First-principles data

DFT (PBEsol) gives a neutral nickel vacancy (next to 8 Al and 6 Ni) in Ni3CuAl2 (#123) (vs. pure elements, 24 atoms/cell) an E_form of 1.35 eV.

r2SCAN meta-GGA gives the (110) surface of Ca2Hf3O8 (C2/m) (10.9 Å film) a mean nearest-neighbour distance of 2.043 Å, an extent of the slab's atomic coordinates along the surface normal of 9.653 Å and a min. internuclear distance of 1.863 Å.

PET-OMAD-S (machine-learned potential) predicts that Lu2Sc4Al2N (I4/mmm) has a bulk modulus K of 76 GPa.

DFT (PBEsol) predicts that the (100) facet of CrAsTe (#29) (9.4 Å thick) has a total magnetic moment per atom of 1.00 Bohr magnetons per atom.

HSE06 hybrid DFT gives Nb2Ni3Al (P63/mmc) a DOS within ~0.4 eV of EF of 0.885 states/eV per atom.

DD-RSH-CAM gives substitutional oxygen on the selenium site (site 2 of 3) in Cu2CdSiSe4 (#31) (site fraction 1/16) a calculated largest gap near EF of 2.003 eV and a calculated occupied-unoccupied gap of 2.003 eV.

TM predicts that the (010) facet of Y2RhSn (#11) (3.9 Å thick) (remark: doubtful: it includes the strain energy of another functional's geometry) has a specific surface energy of 1.37 J m-2.

r2SCAN meta-GGA predicts that a neutral zirconium vacancy (site 1 of 2) in Cr2TiZr2N5 (#160) (vs. pure elements, 40 atoms/cell) (remark: not the ground state) has an E_form of 2.39 eV.

PET-MAD-S 1.6 (machine-learned potential) gives the (100) facet of Rh3Pt7 (#12) (6.9 Å thick) a specific surface energy of 2.18 J m-2.

HSE06 hybrid DFT predicts that MnTiF6 (#225) has a calculated band gap of 3.98 eV.

r2SCAN meta-GGA gives the (100) facet of ScZr2In3 (#65) (6.6 Å thick) a DOS within ~0.2 eV of EF of 1.125 states/eV per atom.

r2SCAN+SOC predicts that the (10-10) facet of Zr3PtPd2Al3 (#189) (17.9 Å thick) has a DOS within ~0.2 eV of EF of 0.648 states/eV per atom.

r2SCAN meta-GGA gives ScCr3W2 (#8) a volume of 14.3 Å³/atom.

HSEsol gives the (110) surface of Zr4CN3 (P4/mmm) (11.5 Å film) a calculated band gap of 0.00 eV.

HSE06 hybrid DFT predicts that substitutional indium on the germanium site (site 4 of 5) in ordered Sn0.1Ge0.9 (#8) (site fraction 1/27) has a ΔE_sub of 0.69 eV.

r2SCAN meta-GGA predicts that substitutional titanium on the hafnium site in HfZrCTe (#164) (site fraction 1/8) has a ΔE_sub of 0.35 eV.